Relaxed structures from a DFT study of an As vacancy near the interface of Al2O3 on In0.5Ga0.5As(110)

They can include metastable forms and reference structures, such as a clean host or a free molecule. Learned potentials proposed many of the starting structures, and made any amorphous part.

A periodic cell (Al60As53Ga30H4In24O90, charge +2, net moment 1 μB), relaxed in r2SCAN:
261
Lattice="11.849 0 0 0 12.4576 0 0.4713 -0.3127 30.4117" pbc="T T T"
As 1.692 4.105 0.158
As 1.652 8.203 0.237
As 7.384 8.264 0.215
As 1.669 12.411 0.324
As 7.834 4.145 0.442
Ga 3.13 6.168 0.513
Ga 9.091 1.907 0.663
Ga 8.919 6.458 0.695
Ga 8.962 10.035 0.759
As 7.753 12.277 0.827
Ga 2.794 2.072 0.888
Ga 2.753 10.273 0.863
H 8.566 12.299 2.106
In 0.262 4.097 2.368
In 6.157 4.137 2.525
In 0.315 8.188 2.5
In 6.091 8.18 2.499
In 0.21 12.334 2.513
As 10.519 2.003 2.65
As 4.501 2.082 2.649
As 4.471 6.132 2.613
As 10.477 6.168 2.586
As 4.434 10.22 2.657
As 10.49 10.216 2.671
In 5.881 12.356 2.732
As 1.744 4.066 4.594
As 7.689 8.186 4.611
Ga 3.116 2.005 4.716
Ga 9.048 1.964 4.675
As 7.716 4.056 4.65
Ga 3.17 6.105 4.69
Ga 9.093 6.134 4.666
As 1.781 8.167 4.707
Ga 3.11 10.256 4.741
Ga 9.049 10.257 4.686
As 7.655 12.34 4.707
As 1.779 12.351 4.65
In 0.176 4.016 6.685
In 6.127 4.027 6.743
In 6.112 8.162 6.702
As 10.44 10.255 6.747
In 0.179 12.34 6.715
As 10.422 1.945 6.751
As 4.511 1.957 6.783
As 4.511 6.089 6.766
As 10.437 6.096 6.767
In 0.183 8.171 6.792
As 4.512 10.24 6.781
In 6.1 12.331 6.811
Ga 3.152 1.926 8.848
Ga 9.095 1.937 8.842
As 1.766 3.989 8.796
As 7.726 4.004 8.844
Ga 3.121 6.066 8.796
Ga 9.088 6.086 8.84
As 7.732 8.159 8.786
Ga 3.132 10.241 8.823
Ga 9.077 10.243 8.796
As 1.776 12.314 8.808
As 1.768 8.152 8.94
As 7.73 12.323 8.874
As 4.531 6.042 10.821
In 6.092 8.13 10.806
As 4.57 10.241 10.841
As 10.449 1.909 10.939
In 0.194 3.985 10.884
In 6.122 3.955 10.912
As 10.456 10.228 10.885
In 0.227 12.311 10.906
As 4.516 1.891 10.952
As 10.415 6.039 10.971
In 12.006 8.121 11.045
In 6.178 12.304 10.972
Ga 3.244 6.029 12.881
As 7.635 8.037 12.927
Ga 9.013 10.074 12.862
Ga 3.317 10.306 12.924
Ga 3.148 1.925 13.026
Ga 9.106 1.867 13.028
As 7.673 3.903 13.043
As 1.807 4.021 12.964
Ga 9.012 5.971 13.024
As 1.825 12.269 12.996
As 7.776 12.232 13.094
As 1.965 8.204 13.169
In 10.896 9.05 14.727
In 11.853 12.007 14.911
As 10.596 1.874 15.018
In 12.017 4.09 14.997
As 4.539 6.02 14.958
As 10.426 6.261 15.034
In 6.069 8.123 15.01
As 4.725 10.333 14.979
As 4.495 1.92 15.148
In 6.119 3.933 15.163
In 6.3 -0.028 15.269
As 1.484 8.298 15.609
Ga 2.631 6.179 16.454
Ga 2.906 10.125 16.536
As 1.693 12.241 16.945
Ga 2.865 1.967 16.999
As 7.995 3.748 17.048
Ga 9.061 5.953 17.05
As 7.531 7.947 17.197
Ga 9.757 1.751 17.344
As 1.481 4.157 17.269
As 7.809 0.104 17.397
Ga 8.511 10.266 17.447
H 3.193 9.37 17.988
O 3.257 6.699 18.181
O 10.31 9.994 18.254
H 7.256 3.823 18.377
O 10.883 2.892 18.5
O 3.383 1.488 18.888
O 9.956 5.609 18.898
O 10.51 0.542 18.951
O 4.896 4.147 19.046
Al 11.331 4.515 19.196
Al 10.971 11.375 19.166
Al 2.108 0.162 19.298
Al 3.681 5.375 19.29
Al 3.751 8.016 19.279
O 5.148 9.142 19.462
O 8.028 9.956 19.52
Al 6.98 8.49 19.592
Al 9.771 9.122 19.744
O 0.754 11.201 19.74
O 8.726 7.752 19.936
Al 11.177 1.866 19.988
Al 3.973 2.768 19.965
O 6.256 11.617 20.049
O 2.723 4.156 20.195
O 2.204 8.396 20.231
O 3.193 11.277 20.166
O 1.103 1.38 20.272
Al 6.175 4.104 20.294
Al 8.938 6.097 20.277
O 4.477 6.658 20.266
Al 4.854 10.654 20.349
O 5.889 2.374 20.362
O 0.641 5.718 20.379
O 7.274 5.479 20.456
Al 1.865 10.126 20.522
O 11.289 8.579 20.63
Al 6.281 0.749 20.73
O 10.029 10.764 20.719
Al 8.05 11.245 20.722
O 10.907 3.639 20.787
Al 0.768 7.415 20.9
O 8.019 0.577 21.069
O 6.613 8.03 21.326
Al 1.624 4.641 21.491
Al 5.789 6.422 21.474
O 3.523 2.203 21.648
O 10.636 1.191 21.653
Al 1.844 1.816 21.807
O 5.325 4.613 21.786
O 9.772 5.972 21.885
O 5.199 0.445 22.035
Al 11.172 9.992 21.96
O 1.184 9.985 22.14
O 4.941 10.22 22.096
Al 8.98 1.442 22.22
Al 10.158 4.243 22.277
O 7.734 10.498 22.335
O 1.11 3.23 22.515
Al 6.417 9.285 22.541
O 8.709 3.172 22.609
O 2.581 5.488 22.692
O 0.534 7.098 22.691
O 1.391 0.523 22.953
Al 11.44 0.454 23.05
Al 4.792 2.001 22.981
Al 10.596 7.179 23.018
O 5.1 6.679 23.064
O 10.398 8.912 23.141
Al 4.725 11.648 23.228
Al 4.293 5.079 23.292
O 11.013 11.269 23.27
O 8.917 0.457 23.688
O 11.109 4.436 23.732
Al 1.946 9.701 23.719
O 2.856 8.214 23.818
O 6.422 1.984 23.863
Al 1.937 6.654 23.915
Al 7.941 11.4 23.915
O 4.258 3.461 24.002
O 4.058 0.763 24.129
Al 7.553 3.326 24.116
O 3.191 10.924 24.13
O 6.243 11.712 24.147
O 6.131 8.746 24.163
O 11.146 1.599 24.346
Al 0.44 3.031 24.307
Al 4.501 7.687 24.377
Al 2.318 0.601 24.485
O 6.867 4.785 24.637
O 10.112 6.762 24.643
Al 10.691 10.062 24.582
O 2.046 2.28 24.937
O 3.597 6.057 24.882
O 0.664 9.708 24.895
O 8.842 10.291 24.928
Al 9.464 1.3 25.226
Al 5.979 0.666 25.279
O 8.786 2.947 25.343
Al 11.219 5.375 25.283
O 0.894 6.431 25.393
Al 3.683 2.841 25.554
O 7.708 0.489 25.948
O 12.071 3.872 25.866
Al 6.536 8.535 25.891
O 2.033 -0.164 26.032
Al 3.316 11.073 25.973
O 7.509 7.042 26.066
O 4.796 8.219 26.096
Al 9.257 7.069 26.181
O 4.995 1.842 26.315
Al 6.828 5.343 26.279
O 4.934 11.528 26.272
O 10.749 10.353 26.352
Al 3.766 5.651 26.626
O 2.976 4.029 26.717
O 10.186 5.684 26.777
O 2.502 9.75 26.804
Al 0.63 9.982 26.762
Al 8.966 10.134 26.776
O 10.073 1.447 26.867
O 7.119 9.858 26.899
O 5.354 5.488 27.072
Al 8.972 3.088 27.15
Al 1.167 6.853 27.151
Al 1.312 3.701 27.26
O 9.433 8.411 27.302
O 2.886 7.002 27.42
O 7.716 4.346 27.476
Al 3.721 8.604 27.494
O 12.135 8.315 27.586
Al 7.913 0.375 27.723
Al 5.747 10.78 27.672
Al 1.743 0.349 27.814
O 0.932 2.003 27.814
O 0.736 5.302 27.956
O 0.479 11.49 27.955
O 9.065 11.496 27.978
Al 4.943 1.258 28.075
O 3.384 0.572 28.228
Al 11.071 1.882 28.236
O 6.268 -0.079 28.28
O 8.029 2.025 28.263
O 10.393 3.534 28.31
Al 10.849 5.236 28.365
O 4.722 9.627 28.447
Al 10.654 8.283 28.637
Al 10.71 11.507 28.8
Al 6.945 3.355 28.858
O 5.416 2.617 29.015
O 10.515 6.633 29.367
O 10.691 0.738 29.505
O 10.583 9.84 29.507
H 4.679 5.874 29.785

A periodic cell (Al60As53Ga30H4In24O90, charge +2, net moment 1 μB), relaxed in r2SCAN:
261
Lattice="11.849 0 0 0 12.4576 0 0.4713 -0.3127 30.4117" pbc="T T T"
As 1.708 4.12 0.157
As 1.669 8.213 0.236
As 7.39 8.27 0.219
As 1.686 12.422 0.318
As 7.84 4.148 0.437
Ga 3.147 6.18 0.514
Ga 9.098 1.91 0.657
Ga 8.927 6.461 0.688
Ga 8.971 10.038 0.757
As 7.764 12.282 0.827
Ga 2.813 2.086 0.875
Ga 2.771 10.284 0.853
H 8.579 12.304 2.104
In 0.279 4.112 2.363
In 6.173 4.151 2.523
In 0.331 8.201 2.495
In 6.105 8.195 2.505
In 0.227 12.348 2.504
As 10.535 2.017 2.639
As 4.518 2.098 2.641
As 4.488 6.147 2.617
As 10.491 6.181 2.579
As 4.451 10.235 2.651
As 10.507 10.23 2.664
In 5.895 12.372 2.729
As 1.764 4.088 4.59
As 7.737 4.078 4.646
As 7.709 8.208 4.615
As 1.8 12.373 4.64
Ga 3.136 2.027 4.707
Ga 9.07 1.987 4.666
Ga 3.187 6.127 4.691
Ga 9.112 6.155 4.659
As 1.798 8.187 4.704
Ga 3.127 10.275 4.732
Ga 9.068 10.278 4.678
As 7.676 12.363 4.699
As 10.45 1.975 6.741
In 0.204 4.05 6.683
In 6.148 4.057 6.737
In 6.132 8.19 6.704
As 10.467 10.283 6.736
In 0.204 12.37 6.701
As 4.534 1.987 6.774
As 4.532 6.119 6.767
As 10.459 6.123 6.759
In 0.207 8.195 6.793
As 4.531 10.266 6.775
In 6.119 12.357 6.798
Ga 3.168 1.972 8.831
Ga 9.119 1.97 8.825
As 1.796 4.04 8.795
As 7.75 4.035 8.836
Ga 3.158 6.119 8.807
Ga 9.117 6.113 8.833
As 7.76 8.186 8.789
Ga 3.154 10.261 8.817
Ga 9.099 10.27 8.775
As 1.811 12.348 8.787
As 7.756 12.353 8.858
As 1.777 8.188 8.95
As 4.582 6.093 10.835
In 6.164 8.176 10.842
As 4.6 10.259 10.83
In 0.257 -0.088 10.873
In 6.155 -0.1 10.917
As 4.52 1.945 10.938
As 10.469 1.954 10.925
In 0.229 4.019 10.885
In 6.151 3.993 10.906
As 10.509 10.269 10.862
As 10.444 6.074 10.964
In 0.194 8.143 11.089
Ga 8.918 10.287 12.682
Ga 3.284 6.043 12.891
Ga 3.353 10.289 12.916
As 1.875 12.269 12.941
Ga 3.176 1.936 13.034
Ga 9.123 1.951 13.009
As 1.838 4.034 12.967
As 7.688 3.979 13.043
Ga 9.056 6.037 13.017
As 7.732 8.158 12.993
As 7.716 -0.09 13.066
As 1.998 8.196 13.159
In 11.848 12 14.773
As 10.595 1.868 15.005
In 12.028 4.094 14.99
As 4.573 6.02 14.965
As 4.731 10.326 14.978
As 10.413 6.257 15.06
In 6.101 8.129 15.06
As 4.508 1.903 15.162
In 6.134 3.918 15.173
In 10.787 9.047 15.197
In 6.311 -0.053 15.319
As 1.503 8.296 15.583
Ga 2.647 6.188 16.45
Ga 2.901 10.131 16.53
As 1.634 12.227 16.897
Ga 2.828 1.959 16.977
Ga 8.891 10.052 16.972
As 8.004 3.653 17.052
Ga 9.011 5.888 17.063
As 7.522 7.88 17.241
As 7.965 -0.166 17.318
As 1.482 4.162 17.259
Ga 9.76 1.672 17.355
H 3.181 9.386 17.977
O 3.249 6.697 18.186
O 10.367 9.931 18.304
H 7.239 3.746 18.363
O 10.901 2.86 18.489
O 3.348 1.472 18.855
O 9.931 5.554 18.889
O 10.506 0.52 18.957
O 4.873 4.136 19.038
Al 11.318 4.487 19.189
Al 10.953 11.347 19.198
Al 2.078 0.139 19.277
Al 3.662 5.365 19.293
Al 3.741 8.002 19.301
O 5.131 9.128 19.469
Al 6.982 8.486 19.603
O 8.018 9.912 19.636
O 0.758 11.201 19.728
Al 9.704 9.12 19.765
Al 3.948 2.746 19.944
O 8.717 7.699 19.91
Al 11.173 1.849 19.989
O 6.237 11.639 20.017
O 2.701 4.139 20.186
O 2.179 8.389 20.229
O 3.186 11.271 20.152
O 1.095 1.365 20.267
O 5.864 2.356 20.334
Al 6.147 4.086 20.293
Al 8.923 6.058 20.271
O 4.454 6.638 20.282
Al 4.852 10.654 20.333
O 0.623 5.706 20.375
O 7.259 5.443 20.46
Al 1.857 10.123 20.523
Al 6.268 0.745 20.74
O 11.243 8.56 20.668
O 10.037 10.78 20.742
Al 8.036 11.241 20.73
O 10.895 3.618 20.782
Al 0.736 7.408 20.898
O 8.007 0.579 21.066
O 6.604 8.006 21.337
Al 1.607 4.63 21.487
Al 5.78 6.404 21.479
O 3.513 2.185 21.634
O 10.63 1.179 21.657
Al 1.835 1.8 21.802
O 5.304 4.591 21.788
O 9.759 5.952 21.881
O 5.198 0.442 22.049
Al 11.151 9.979 21.974
O 1.169 9.983 22.14
O 4.942 10.223 22.085
Al 8.974 1.432 22.22
Al 10.151 4.228 22.274
O 7.717 10.513 22.358
O 1.102 3.215 22.511
Al 6.415 9.28 22.534
O 8.702 3.16 22.61
O 2.563 5.477 22.689
O 0.517 7.086 22.692
O 1.383 0.512 22.954
Al 4.776 1.997 22.981
Al 10.577 7.173 23.009
Al 11.432 0.441 23.053
O 5.09 6.66 23.07
O 10.382 8.905 23.167
Al 4.72 11.639 23.231
Al 4.272 5.069 23.29
O 11.006 11.26 23.288
O 8.904 0.455 23.692
O 11.104 4.422 23.727
Al 1.932 9.694 23.718
O 2.843 8.206 23.813
O 6.408 1.984 23.868
Al 1.921 6.646 23.91
Al 7.926 11.401 23.931
O 4.238 3.452 24.003
O 4.045 0.76 24.133
Al 7.547 3.321 24.115
O 3.183 10.914 24.128
O 6.113 8.742 24.158
O 6.226 11.71 24.165
O 11.138 1.59 24.348
Al 0.43 3.022 24.304
Al 4.488 7.679 24.373
Al 2.307 0.594 24.486
O 6.862 4.778 24.637
O 10.093 6.742 24.635
Al 10.681 10.057 24.597
O 2.032 2.271 24.943
O 3.578 6.05 24.881
O 0.658 9.704 24.904
O 8.832 10.294 24.944
Al 9.459 1.297 25.225
Al 5.971 0.674 25.278
O 8.781 2.943 25.344
Al 11.204 5.366 25.276
O 0.879 6.424 25.391
Al 3.67 2.832 25.556
O 12.057 3.864 25.864
Al 6.522 8.532 25.886
O 2.025 -0.173 26.033
O 7.697 0.489 25.951
Al 3.304 11.06 25.97
O 7.495 7.038 26.064
O 4.783 8.211 26.095
Al 9.244 7.061 26.173
O 4.987 1.84 26.32
Al 6.817 5.338 26.278
O 4.915 11.517 26.287
O 10.741 10.344 26.369
Al 3.754 5.645 26.622
O 2.966 4.022 26.717
O 10.176 5.679 26.775
O 2.494 9.741 26.811
Al 0.625 9.974 26.768
Al 8.953 10.126 26.784
O 10.063 1.439 26.868
O 7.106 9.849 26.904
Al 8.961 3.083 27.15
O 5.342 5.478 27.071
Al 1.157 6.845 27.146
Al 1.302 3.695 27.252
O 9.421 8.4 27.3
O 2.876 6.993 27.421
O 7.705 4.34 27.477
Al 3.713 8.595 27.497
O 12.129 8.305 27.589
Al 7.9 0.369 27.724
Al 5.734 10.771 27.679
Al 1.736 0.348 27.81
O 0.924 2.002 27.814
O 0.727 5.293 27.954
O 0.476 11.488 27.959
O 9.052 11.491 27.983
Al 4.937 1.253 28.077
O 3.372 0.582 28.232
Al 11.063 1.878 28.232
O 6.258 -0.086 28.286
O 8.02 2.02 28.267
O 10.383 3.528 28.309
Al 10.84 5.23 28.36
O 4.714 9.614 28.458
Al 10.644 8.276 28.631
Al 10.703 11.502 28.791
Al 6.938 3.351 28.86
O 5.41 2.608 29.026
O 10.51 6.626 29.366
O 10.688 0.734 29.503
O 10.579 9.835 29.502
H 4.703 5.886 29.793

A periodic cell (Al60As53Ga30H4In24O90, net moment 1 μB), relaxed in r2SCAN:
261
Lattice="11.849 0 0 0 12.4576 0 0.4713 -0.3127 30.4117" pbc="T T T"
As 1.71 4.11 0.159
As 1.681 8.208 0.23
As 7.4 8.264 0.217
As 1.691 12.414 0.319
As 7.848 4.147 0.445
Ga 3.155 6.169 0.513
Ga 9.107 1.907 0.666
Ga 8.937 6.459 0.697
Ga 8.977 10.037 0.751
As 7.768 12.28 0.828
Ga 2.819 2.076 0.877
Ga 2.784 10.277 0.852
H 8.582 12.298 2.106
In 0.291 4.103 2.377
In 6.181 4.144 2.54
In 0.343 8.193 2.497
In 6.116 8.186 2.511
In 0.239 12.339 2.515
As 10.543 2.008 2.642
As 4.523 2.09 2.639
As 4.494 6.138 2.611
As 10.501 6.174 2.58
As 4.46 10.229 2.646
As 10.514 10.222 2.646
In 5.904 12.367 2.747
As 1.767 4.077 4.6
As 7.714 8.194 4.614
As 1.807 12.361 4.645
Ga 3.144 2.017 4.717
Ga 9.078 1.972 4.68
As 7.746 4.066 4.653
Ga 3.197 6.114 4.695
Ga 9.124 6.145 4.674
As 1.805 8.176 4.7
Ga 3.139 10.263 4.738
Ga 9.08 10.265 4.667
As 7.681 12.349 4.708
As 10.453 1.957 6.746
In 0.208 4.031 6.707
In 6.143 8.172 6.722
As 10.47 10.267 6.704
In 0.211 12.351 6.721
As 4.539 1.976 6.774
In 6.162 4.042 6.761
As 4.538 6.1 6.762
As 10.467 6.111 6.766
In 0.217 8.184 6.801
As 4.54 10.251 6.771
In 6.126 12.346 6.825
As 1.792 4.009 8.812
As 7.764 4.022 8.848
Ga 3.151 6.089 8.807
As 7.759 8.176 8.793
Ga 3.162 10.248 8.826
Ga 9.116 10.257 8.76
As 1.816 12.333 8.797
Ga 3.184 1.946 8.853
Ga 9.128 1.948 8.851
Ga 9.126 6.108 8.86
As 1.787 8.166 8.941
As 7.759 12.337 8.87
As 4.572 6.063 10.815
As 4.615 10.256 10.82
As 10.497 10.252 10.791
As 4.551 1.907 10.94
As 10.469 1.924 10.942
In 0.213 4.003 10.915
In 6.152 3.971 10.922
In 6.15 8.15 10.859
In 0.26 12.326 10.9
As 10.441 6.068 10.985
In 6.221 12.32 10.998
In 0.189 8.157 11.087
Ga 3.274 6.039 12.877
Ga 9.24 10.14 12.893
Ga 3.363 10.311 12.911
Ga 3.178 1.926 13.025
Ga 9.095 1.881 13.04
As 1.829 4.03 12.989
Ga 9.004 6.022 13.043
As 7.699 8.125 12.958
As 1.871 12.281 12.974
As 7.677 3.934 13.054
As 2.017 8.205 13.115
As 7.809 12.228 13.096
In 11.802 11.97 14.787
As 10.602 1.875 15
In 11.96 4.123 14.987
As 4.532 6.027 14.969
In 10.664 9.178 15.026
As 4.737 10.322 14.98
As 10.393 6.296 15.054
In 6.108 8.111 15.055
As 4.524 1.868 15.152
In 6.098 3.921 15.177
In 6.382 -0.082 15.34
As 1.398 8.341 15.506
Ga 2.572 6.237 16.42
Ga 2.863 10.122 16.489
Ga 9.044 10.008 16.883
As 1.624 12.233 16.913
Ga 2.831 1.936 16.961
As 7.979 3.668 17.045
Ga 8.959 5.916 17.029
Ga 9.695 1.641 17.321
As 1.463 4.17 17.253
As 7.493 7.894 17.262
As 7.973 12.249 17.396
H 3.142 9.365 17.955
O 3.197 6.715 18.169
H 7.232 3.745 18.376
O 10.381 9.91 18.374
O 10.842 2.841 18.479
O 3.351 1.476 18.871
O 9.913 5.544 18.89
O 10.505 0.503 18.988
O 4.841 4.148 19.025
Al 11.294 4.466 19.133
Al 10.943 11.337 19.224
Al 2.074 0.148 19.271
Al 3.613 5.371 19.257
Al 3.71 8.017 19.272
O 5.098 9.136 19.477
Al 6.961 8.477 19.588
O 7.99 9.899 19.686
Al 9.672 9.122 19.791
O 0.748 11.214 19.764
Al 3.933 2.761 19.941
O 8.701 7.695 19.94
Al 11.166 1.843 19.969
O 6.219 11.642 20.036
O 2.682 4.141 20.191
O 2.161 8.407 20.241
O 3.179 11.285 20.178
O 1.091 1.377 20.266
O 5.85 2.374 20.334
Al 6.129 4.103 20.258
Al 8.911 6.052 20.26
O 4.416 6.639 20.261
Al 4.837 10.655 20.337
O 0.625 5.737 20.389
O 7.241 5.449 20.47
Al 1.851 10.138 20.539
Al 6.261 0.761 20.719
O 11.21 8.556 20.726
Al 8.026 11.255 20.727
O 10.928 3.627 20.77
O 10.014 10.792 20.784
Al 0.728 7.426 20.907
O 7.994 0.593 21.074
O 6.571 8.01 21.334
Al 1.582 4.641 21.476
Al 5.749 6.411 21.453
O 3.511 2.196 21.641
O 10.631 1.197 21.666
Al 1.832 1.812 21.793
O 5.277 4.595 21.771
O 9.755 5.954 21.88
Al 11.135 9.989 21.99
O 5.216 0.468 22.059
O 4.934 10.24 22.1
Al 8.974 1.44 22.213
O 1.158 9.993 22.157
Al 10.168 4.236 22.252
O 7.703 10.526 22.371
O 1.105 3.22 22.521
Al 6.407 9.286 22.525
O 8.715 3.171 22.607
O 2.54 5.48 22.694
O 0.512 7.108 22.712
O 1.388 0.524 22.954
Al 11.438 0.453 23.049
Al 4.781 2.02 22.969
Al 10.566 7.192 22.993
O 5.071 6.663 23.059
O 10.374 8.922 23.203
Al 4.728 11.663 23.23
Al 4.249 5.074 23.263
O 11.009 11.278 23.31
O 8.897 0.471 23.695
O 11.104 4.423 23.722
Al 1.927 9.709 23.723
O 2.839 8.222 23.824
O 6.415 2.014 23.874
Al 1.91 6.66 23.907
Al 7.922 11.413 23.928
O 4.242 3.469 24.004
O 4.054 0.784 24.137
Al 7.57 3.342 24.103
O 3.174 10.941 24.131
O 6.11 8.744 24.155
O 6.226 11.733 24.184
Al 0.435 3.029 24.296
O 11.145 1.595 24.353
Al 4.484 7.681 24.367
Al 2.316 0.596 24.483
O 6.893 4.797 24.637
O 10.088 6.742 24.624
Al 10.682 10.077 24.612
O 2.034 2.274 24.949
O 3.569 6.061 24.878
O 0.662 9.723 24.92
O 8.831 10.323 24.959
Al 9.469 1.309 25.219
Al 5.989 0.72 25.26
O 8.793 2.956 25.343
Al 11.203 5.372 25.263
O 0.875 6.432 25.395
Al 3.671 2.836 25.548
O 12.06 3.873 25.858
Al 6.518 8.539 25.881
O 2.029 -0.161 26.039
O 7.696 0.518 25.957
Al 3.297 11.062 25.971
O 7.495 7.048 26.067
O 4.782 8.214 26.094
Al 9.245 7.065 26.161
O 4.993 1.852 26.321
Al 6.823 5.345 26.276
O 4.903 11.505 26.302
O 10.741 10.349 26.387
Al 3.754 5.651 26.612
O 2.969 4.027 26.714
O 10.177 5.684 26.768
O 2.495 9.746 26.823
Al 0.628 9.978 26.777
Al 8.948 10.131 26.789
O 10.067 1.443 26.867
O 7.103 9.85 26.909
Al 8.963 3.087 27.147
O 5.343 5.482 27.059
Al 1.158 6.846 27.145
Al 1.304 3.699 27.244
O 9.421 8.401 27.292
O 2.877 6.995 27.421
O 7.708 4.346 27.479
Al 3.715 8.597 27.502
O 12.13 8.307 27.59
Al 7.898 0.378 27.725
Al 5.73 10.772 27.683
Al 1.741 0.358 27.813
O 0.924 2.009 27.812
O 0.729 5.294 27.953
O 0.481 11.495 27.96
O 9.045 11.499 27.984
Al 4.942 1.263 28.074
O 3.374 0.607 28.237
Al 11.064 1.883 28.23
O 6.257 -0.082 28.288
O 8.029 2.026 28.272
O 10.385 3.533 28.304
Al 10.842 5.234 28.352
O 4.722 9.606 28.468
Al 10.641 8.277 28.624
Al 10.703 11.506 28.782
Al 6.949 3.357 28.868
O 5.422 2.615 29.022
O 10.515 6.629 29.358
O 10.694 0.735 29.496
O 10.579 9.839 29.487
H 4.702 5.868 29.782
